DFT results

Crystal  Space group  Case  Theory  Remark  Result  experimental value
zinc-blende GaP  F-43m, #216  -  GLLB-SC  -  orientationally averaged effective hole mass (harmonic average) 0.230 mₑ  hole mass 0.67 m_e (sphalerite)
AgCl2Na  P4/mmm, #123  (1,1) superlattice  DFT (PBE)  -  orientationally averaged effective hole mass (harmonic average) 0.741 mₑ; isotropic shear modulus μ (Hill approximation) 11.88 GPa; isotropic Young's modulus in the Voigt–Reuss–Hill (VRH) scheme 31.83 GPa; Poisson's ratio (Voigt–Reuss–Hill average) 0.340; longitudinal wave velocity of the polycrystalline aggregate 3.640 km/s; transverse elastic wave velocity in the polycrystal 1.794 km/s  -
AgAlSSe  I212121, #24  (1,1) superlattice  DFT (PBEsol)  doubtful  orientationally averaged effective hole mass (harmonic average) 0.527 mₑ  -
ordered Cs0.5K0.5SnI3  P4/mmm, #123  (1,1) superlattice  revPBE+D3(BJ)  -  orientationally averaged effective hole mass (harmonic average) 0.054 mₑ  -
LiNaTe4Zn3  P-43m, #215  (1,1) superlattice  DFT-LDA  -  orientationally averaged effective hole mass (harmonic average) 0.239 mₑ  -
ordered Sn0.25Ge0.75S0.5Se0.5  Pm, #6  -  r2SCAN+rVV10  -  orientationally averaged effective hole mass (harmonic average) 0.395 mₑ  -
Hf2SiGeO8  I-4  -  DFT (PBE)  doubtful  orientationally averaged effective hole mass (harmonic average) 1.476 mₑ  -
BiLiO3  R-3c, #167  -  PW91  doubtful  orientationally averaged effective hole mass (harmonic average) 3.081 mₑ  -
CdZnSeS  P3m1  -  DFT (PBE)  -  orientationally averaged effective hole mass (harmonic average) 0.271 mₑ  -
AlGaInO6Sc  R3, #146  (1,1) superlattice  WC  doubtful  orientationally averaged effective hole mass (harmonic average) 2.696 mₑ  -
ordered AlAs0.5P0.5  R3m, #160  (1,1) superlattice  LDA (VWN)  -  orientationally averaged effective hole mass (harmonic average) 0.272 mₑ  -
BaO6SnSrTi  P4/mmm, #123  (2,2) superlattice  PBEsol+U  -  orientationally averaged effective hole mass (harmonic average) 1.473 mₑ  -
AgAu2NaO2  Cmme, #67  (2,2) superlattice  DFT (PBEsol)  -  orientationally averaged effective hole mass (harmonic average) 0.437 mₑ  -
S3SnTeZr  P2, #3  (2,2) superlattice  DFT (PBE)  -  orientationally averaged effective hole mass (harmonic average) 2.415 mₑ  -
ordered Ta0.5Nb0.5N  Imm2, #44  (1,1) superlattice  DFT (PBEsol)  -  orientationally averaged effective hole mass (harmonic average) 0.169 mₑ  -
ordered Cs0.5Rb0.5CuS2  Amm2, #38  (1,1) superlattice  r2SCAN meta-GGA  doubtful  orientationally averaged effective hole mass (harmonic average) 1.418 mₑ  -
GeN2OSi  Cm, #8  (2,2) superlattice  DFT (PBE)  -  orientationally averaged effective hole mass (harmonic average) 2.681 mₑ  -
C3HfSi2  P63mc, #186  -  DFT (PBEsol)  -  orientationally averaged effective hole mass (harmonic average) 0.464 mₑ  -
ordered Sn0.5Ge0.5Te0.25S0.25Se0.5  Pm, #6  (1,1) superlattice  MS2  -  orientationally averaged effective hole mass (harmonic average) 0.511 mₑ  -
InO2Se2TlY2  Pmm2, #25  (1,1) superlattice  DFT (PBEsol)  doubtful: the gap is so narrow that the bands may be inverted  orientationally averaged effective hole mass (harmonic average) 1.089 mₑ  -
ordered PbSi0.5Ge0.5C2  P3m1, #156  (2,2) superlattice  DFT (PBE)  -  orientationally averaged effective hole mass (harmonic average) 0.156 mₑ  -
CsRbSn2Br6  P4/mmm  2 + 2 superlattice  DFT-LDA  doubtful: the gap is so narrow that the bands may be inverted  orientationally averaged effective hole mass (harmonic average) 0.030 mₑ  -
ordered Al0.5Ga0.5P  P-4m2, #115  (4,4) superlattice  DFT (PBE)  -  orientationally averaged effective hole mass (harmonic average) 0.303 mₑ  -
ordered AlSb0.5As0.5  P-4m2, #115  (1,1) superlattice  PBE+D3(BJ)  -  orientationally averaged effective hole mass (harmonic average) 0.196 mₑ; isotropic shear modulus μ (Hill approximation) 34.04 GPa; isotropic Young's modulus in the Voigt–Reuss–Hill (VRH) scheme 86.44 GPa; Poisson's ratio (Voigt–Reuss–Hill average) 0.270; empirically estimated Vickers hardness 5.141 GPa; longitudinal wave velocity of the polycrystalline aggregate 5.173 km/s  -
In2AlGaP4  P-4m2  1 + 1 superlattice  DFT (PBEsol)  -  orientationally averaged effective hole mass (harmonic average) 0.204 mₑ  -
HgMgS2  P63mc  -  DFT (PBEsol)  -  orientationally averaged effective hole mass (harmonic average) 0.289 mₑ  -
ordered Cd0.5Mg0.25Zn0.25S0.5Se0.5  P3m1, #156  (3,3) superlattice  DFT (PBEsol)  -  orientationally averaged effective hole mass (harmonic average) 0.395 mₑ  -
Al3PSb2  Imm2, #44  -  PBE+D3(BJ)  doubtful  orientationally averaged effective hole mass (harmonic average) 0.222 mₑ  -
ordered Cd0.5Hg0.5S  Pmc21, #26  (1,1) superlattice  r2SCAN meta-GGA  -  orientationally averaged effective hole mass (harmonic average) 0.235 mₑ  -
SnGeTeSe  Cm  2 + 2 superlattice  TPSS  doubtful: the gap is so narrow that the bands may be inverted  orientationally averaged effective hole mass (harmonic average) 0.131 mₑ  -
ordered In0.75Ga0.25Se0.5S0.5  P3m1, #156  -  SCAN  -  orientationally averaged effective hole mass (harmonic average) 0.299 mₑ  -
H2CaCdO2Cl2  P3m1  2 + 2 superlattice  DFT (PBE)  doubtful  orientationally averaged effective hole mass (harmonic average) 2.147 mₑ  -